Calculated properties

| crystal | symmetry | system | functional | remark | result |
|---|---|---|---|---|---|
| NiCl2(10-14) | - | reaction Ni* + Cl* + CF3COOH(g) → Ni(CF3COO)* + HCl(g) at a top Ni atom (originally bonded to 5 Cl), 1.44 nm² cell | ωB97M-V//r²SCAN+rVV10 | not checked against measurements | reaction energy of the ligand's uptake 0.26 eV |
| otherwise H-saturated Si(110) | - | reaction SiH3CH3(g) → SiH3* + CH3* (dissociative adsorption) at two top atoms that surface each other across a trough (bare Si and bare Si), surface supercell of 1.25 nm² | transition-state theory on HSE06-D3(BJ)//r²SCAN+rVV10 | r2SCAN+rVV10 missed its lab check on barriers | log10 of the rate of crossing the barrier in s⁻¹ (from the gas at 1 Torr, per free site, 400 °C) -0.2; log10 of the rate of crossing the barrier in s⁻¹ (from the gas at 1 Torr, per free site, 600 °C) 0.3; log10 of the rate of crossing the barrier in s⁻¹ (from the gas at 1 Torr, per free site, 800 °C) 0.7; log10 of the rate of crossing the barrier in s⁻¹ (from the gas at 1 Torr, per free site, 1000 °C) 1.0; log10 of the rate constant of crossing the barrier in s⁻¹ (from the adsorbed state, 400 °C) 6.7; log10 of the rate constant of crossing the barrier in s⁻¹ (from the adsorbed state, 600 °C) 7.6 |
| AlN(10-10), with one NH2 on each top Al and one H on each top N | - | etch step *Al + *NH2 + HF(g) → *Al-F + NH3(g) (HF turning NH2 into NH3), 0.93 nm² cell | transition-state theory on RPBE//r²SCAN+rVV10 | not checked against measurements; a higher saddle may lie on the way; the saddle covers only a later part of the step | log10 of the rate of crossing the barrier in s⁻¹ (from the gas at 1 Torr, per free site, 250 °C) 1.5; log10 of the rate of crossing the barrier in s⁻¹ (from the gas at 1 Torr, per free site, 600 °C) 1.7; log10 of the rate constant of crossing the barrier in s⁻¹ (from the start of the path, 25 °C) 1.5; log10 of the rate constant of crossing the barrier in s⁻¹ (from the start of the path, 250 °C) 6.3; log10 of the rate constant of crossing the barrier in s⁻¹ (from the start of the path, 600 °C) 8.9 |
| surface step WO2Cl2* + SiI3* → WO2Cl* + SiClI3* on the silicon-terminated (112) face of tetragonal WSi2 | - | - | RPBE//rev-vdW-DF2 | this method puts whole depositions too far uphill; an adsorbate has partly split | reaction energy (each species adsorbed separately) 0.34 eV |
| polar orthorhombic ZrO2 | - | boron at an interstitial site (B(i)) | r²SCAN with HSE06 band edges | a lower state may be missing | zero phonon line (hole capture at charge -1) 3.88 eV; relaxation energy (hole capture at charge -1) 0.87 eV; mean phonon energy (hole capture at charge -1) 68 meV; lower bound on the Huang Rhys factor (hole capture at charge -1) 12.8; classical barrier to nonradiative capture (hole capture at charge -1) 2.59 eV; emission width at 300 K (hole capture at charge -1) 0.62 eV |
| monoclinic HfO2 | P2_1/c | selenium-for-oxygen substitution (SeO), 3-fold Hf-coordinated O site, mean distance 2.08 Å, total magnetic moment 0 μB for q = 0 and 1 μB for q = -1 | DD-r²SCAN | - | transition level above valence band (0/-1) 6.04 eV; transition level below conduction band (0/-1) 0.54 eV |
| reaction Mo((CH3)3CN)N* → MoN* + (CH3)3CN* on Mo/N-terminated β-Mo2N(001) | - | - | optB88-vdW//rev-vdW-DF2 | this method puts whole depositions too far uphill; the program warned about an electronic state | reaction energy (each species adsorbed separately) 0.46 eV |
| the reaction Hf(HN(CH3)2)(N(CH3)2)N* → Hf(N(CH3)2)N* + HN(CH3)2* on Hf/N-terminated HfN(100) | - | - | r²SCAN+rVV10//rev-vdW-DF2 | the same calculation in rev-vdW-DF2 missed its lab check; the program warned about an electronic state | activation barrier from the adsorbed reactant 0.59 eV |
| reaction Mo(CH2CHCH2)Cp(CO)* → Mo(CH2CHCH2)(CO)* + (Cp)* on Mo(110) | - | - | rev-vdW-DF2 | this method missed its lab check; DFT didn't follow the whole path | activation barrier from the adsorbed reactant 1.03 eV |
| HF-induced Si–O bond scission in Si(CH3)2F–OSiH3 (low-k OSG cluster model) in water | - | associative pathway, 3 additional explicit waters, etchant concentration 1 mol/L | LC-ωPBE-D3(BJ)/SMD//B3LYP-D4 | this method missed its lab check | Gibbs energy of the reactant complex relative to the separated reactants (25 °C) 32.1 kJ/mol; Gibbs energy of the first transition state relative to the separated reactants (Si-F forms and 2 H transfers, 25 °C) 66.8 kJ/mol; Gibbs energy of the intermediate relative to the separated reactants (adduct, 25 °C) 69.8 kJ/mol; Gibbs energy of the second transition state relative to the separated reactants (Si-O breaks and H transfer, 25 °C) 71.7 kJ/mol; Gibbs energy of the product complex relative to the separated reactants (25 °C) 24.7 kJ/mol |
| an isolated pair of neutral Fe and I atoms | - | lowest electronic state found, head-on collision, by centre-of-mass energy | scalar-relativistic r²SCAN | not checked against measurements | distance of closest approach (at 1000 eV) 0.621 Å; distance of closest approach (at 3000 eV) 0.4459 Å |
| adsorbed AlH2(acac) on the ruthenium (0001) surface | - | acac: acetylacetonate | r²SCAN+rVV10//rev-vdW-DF2 | the same calculation in rev-vdW-DF2 missed its lab check on binding energies | harmonic free energy of adsorption at 10 Pa (200 °C) -2.63 eV; harmonic free energy of adsorption at 10 Pa (300 °C) -2.34 eV; harmonic free energy of adsorption at 10 Pa (400 °C) -2.06 eV |